Calculations on a Cl atom (in CH3AlCl; bonded to Al) of reacted AlMe2Cl (split into CH3AlCl (on Si) and CH3 (on Si)) on Si(100)-p(2×2) (clean, buckled dimers) (adsorbate coverage of 0.85 per nm²) with r2SCAN ΔSCF on r2SCAN+rVV10 geometries (remark: its lab check passed, but had no case like this; other products may be lower) yield a BE(Cl 2p3/2) relative to E_vac of the surface prior to adsorption (single-line experimental calibration) of 203.36 eV.
With RPBE//rev-vdW-DF2, we obtain for the elementary step CH₂N* → HCN* + H* on the Si-terminated (011) surface of PtSi (axes b < a < c) an E_TS − E_IS, with the adsorbed reactant as initial state of 1.12 eV.